V₂WO₈ (vanadium tungsten oxide) [Cmm2, orthorhombic], +1% equibiaxial strain in (001), other strain components zero; DFT-PBEsol; direction-averaged hole mass m_h (harmonic mean) 1.921 m_e; strain energy 3.308 meV atom⁻¹; mean in-plane stress σ_∥ (positive = tensile) 4.573 GPa
Br₂Li₄O [I4/mmm, tetragonal]; DFT-r2SCAN (remark: doubtful); direction-averaged hole mass m_h (harmonic mean) 2.477 m_e
anticotunnite lithia, +3% equibiaxial strain in (100), other strain components zero; GLLB-SC; direction-averaged hole mass m_h (harmonic mean) 2.332 m_e
CH4N2Se [P21212], at 2 GPa; rVV10; direction-averaged hole mass m_h (harmonic mean) 0.946 m_e
Ge4SSe3 [Pm], -1% uniaxial strain along [010]; r2SCAN+rVV10; direction-averaged hole mass m_h (harmonic mean) 1.075 m_e; strain energy 0.448 meV atom⁻¹; tension-positive uniaxial stress -0.613 GPa
Cl (chlorine) [Cmce, orthorhombic], at 1.5 GPa; rev-vdW-DF2 (remark: doubtful); direction-averaged hole mass m_h (harmonic mean) 3.211 m_e
C₃H₉ClSi [P2₁/m, monoclinic], at 1.5 GPa; HSE06+D3 (remark: doubtful); direction-averaged hole mass m_h (harmonic mean) 1.681 m_e
SrMoS₄ (strontium molybdenum sulfide) [I4₁/amd, tetragonal], +4.5% equibiaxial strain in (001), other strain components zero; TASK; direction-averaged hole mass m_h (harmonic mean) 2.377 m_e